DFT results

amorphous phase of In-Ga-Zn-O with 4:1:1 cation stoichiometry, In atom (bonded to 6 O; 2.67 Å from the defect) at an O vacancy (charge +2; the missing O was bonded to 3 In and 1 Zn; nearest metals Zn at 2.1 Å, In at 2.4 Å, In at 2.7 Å, In at 2.8 Å and Ga at 3.2 Å)
functional: LAK on r²SCAN geometries
remark: such values missed their lab check, which had only other elements; a learned potential made the glass; includes a lasting rearrangement of the glass
quadrupole coupling C_Q of ¹¹⁵In: 133 MHz

isolated system of one neutral iron atom and one neutral thallium atom, state: lowest found, energy reference: free atoms
functional: scalar-relativistic CCSD(T)
remark: not checked against measurements; lacks spin-orbit coupling, which matters here; less sure, as one determinant describes the pair poorly
interaction energy (1.4 Å apart): 35.52 eV
interaction energy (1.5 Å apart): 23.25 eV
interaction energy (1.6 Å apart): 15.22 eV
interaction energy (1.8 Å apart): 6.059 eV

unsupported 6-cation-layer (001) slab cleaved from ferroelectric o-HfO2 (Pca21), polar direction [001], 1×2 periodicity, adsorbed F⁻ (positive face) and F substituting for lattice O (negative face), each at 1 per 52 Å² cell
functional: r²SCAN+rVV10
remark: not checked against measurements
energy of the crystal that it was cut from relative to the bulk monoclinic (P21/c) phase: 44.8 meV per cation
vacuum level at the polarization's positive face minus that at its negative face: -0.25 eV

(101) surface of α-cristobalite SiO2 with a single-silanol density of 4.9 nm⁻², O atom (in Cl3HHfLaO2; bonded to Hf and La) of the adsorbed product of the step La-O-H* + HfCl4 → La-O-HfCl3* + HCl (earlier: LaCp3 binds at O-H and loses Cp as CpH, then H2O replaces the grafted group's Cp with OH, releasing CpH (twice)), adsorbate coverage of 0.61 per nm²
functional: r²SCAN+rVV10
remark: the product may have lower forms
bond length O-Hf: 1.83 Å
bond length O-La: 2.37 Å
height above the adsorbate-free surface's top heavy atom: 0.4 Å

(010)-oriented monoclinic HfO2 between two (001)-oriented TiN electrodes with O added at an areal density of 7.5 nm⁻², O atom (bonded to 1 Ti at 1.93 Å and 2 Hf at 2.04 to 2.08 Å; 2.1 Å into the monoclinic HfO2(010) from the electrode's outer plane) in a stack
functional: PBEsol ΔSCF on r²SCAN geometries
remark: atoms' shifts narrowly missed their lab check; one small model of the interface; the shift's zero is unsure by a few tenths of an eV
core-level O 1s binding-energy shift (relative to the mean line 3 to 5.5 Å from the metal in the monoclinic HfO2(010)): -0.63 eV
initial-state part of the O 1s shift (relative to the mean line 3 to 5.5 Å from the metal in the monoclinic HfO2(010)): -0.17 eV
final-state (screening) part of the O 1s shift (relative to the mean line 3 to 5.5 Å from the metal in the monoclinic HfO2(010)): -0.46 eV

vacant O site near the boundary between non-crystalline SiO2 and non-crystalline InGaZnO4 (model 2), a-SiO2 side, 5.7 Å from interface 1, site with 2 Si nearest neighbors
functional: HSE06
remark: one site in one model
net spin moment (charge state +1): 1 μB
shortest distance across the vacancy, Si-Si (charge state +1): 2.83 Å
largest Hirshfeld spin of one atom, on Si (charge state +1): 0.31 μB

O3 adsorption on clean Ia-3 In2O3(111), not dissociated, surface concentration 0.56E14 cm-2
functional: r²SCAN+rVV10
remark: the program warned about an electronic state; at best metastable, as a reacted form is lower in r2SCAN+rVV10
shortest bond from adsorbate O to surface In: 2.32 Å
largest change in O-O bond length on adsorption: 0.136 Å

amorphous Ga2O3, O atom (bonded to 3 Ga at 1.90 to 2.01 Å), defect-free, quenched sample 3
functional: LAK on r²SCAN geometries
remark: such values missed their lab check; a learned potential made the glass
quadrupole coupling C_Q of ¹⁷O: 6.70 MHz

O at the bcc Mo Σ5 (210)[001] symmetric tilt GB, minimum-energy interstitial configuration, one solute per 0.89 nm²
functional: r²SCAN
remark: this method missed its lab check
segregation energy from an interstitial site in bulk Mo (negative if bound): -2.64 eV

gas-phase dissociation GeMe2F → GeMeF + CH3
functional: PBE0-D3(BJ)//ωB97X-D3(BJ)
remark: not checked against measurements
bond dissociation energy at 0 K: 1.71 eV

gas-phase silylation MoH2Cp2 + Si2H6 → MoH(SiH3)Cp2 + SiH4
functional: transition-state theory with Eckart tunneling on PW6B95-D3(BJ)//ωB97X-D3(BJ)
remark: not checked against measurements; a lower saddle may exist
log10 of the rate constant in cm³ molecule⁻¹ s⁻¹ (100 °C, high-pressure limit): -37.3
log10 of the rate constant in cm³ molecule⁻¹ s⁻¹ (200 °C, high-pressure limit): -32.4
log10 of the rate constant in cm³ molecule⁻¹ s⁻¹ (300 °C, high-pressure limit): -29.2
log10 of the rate constant in cm³ molecule⁻¹ s⁻¹ (400 °C, high-pressure limit): -27.0

aqueous [HfF(OH)2(H2O)4]⁺, pentagonal bipyramidal, singlet
functional: B3LYP-D4/C-PCM with no outer waters
highest harmonic wavenumber: 3860 cm-1

decomposition of adsorbed Al(CH3)Br to adsorbed AlBr and adsorbed CH3 on Al/Sc-terminated Al3Sc(111)
functional: RPBE//rev-vdW-DF2
remark: this method puts whole depositions too far uphill
reaction energy (each species adsorbed separately): 0.36 eV

polar orthorhombic (Pca21) ZrO2 with Sc on 3.12% of the cation sites and Ta on 3.12% of the cation sites, zero stress, single Zr30ScTaO64 SQS, homogeneous polarization switching via the tetragonal phase
functional: r²SCAN
remark: the same calculation in r2SCAN+rVV10 missed its lab check; real films switch at far lower fields
intrinsic coercive field from the path's steepest slope (forward): 10.2 MV/cm
intrinsic coercive field from the path's steepest slope (backward): 10.6 MV/cm

tetragonal (P42/nmc) ZrO2 with Ce on 6.25% of the cation sites, clamped to the polar phase's (111) plane at 0% biaxial strain, in its own lowest orientation, one quasi-random Zr30Ce2O64 cell
functional: r²SCAN+rVV10
mean Born effective charge of Ce: 5.42 e
mean Born effective charge of Zr: 5.47 e
mean Born effective charge of O: -2.74 e

amorphous In-Ga oxide (In:Ga = 1:5), Ga atom (bonded to 4 O; 3.66 Å from the defect) at an O vacancy holding one H (charge -1; as H on metal; the missing O was bonded to 3 Ga; nearest metals Ga at 1.8 Å, Ga at 1.9 Å, Ga at 2.2 Å, Ga at 3.3 Å and Ga at 3.9 Å)
functional: LAK on r²SCAN geometries
remark: such values missed their lab check; a learned potential made the glass; metals trap two of the electrons, and in HSE06 such forms are almost never as stable as charge +1; the sign means little, as η is near 1
quadrupole coupling C_Q of ⁷¹Ga: 14.0 MHz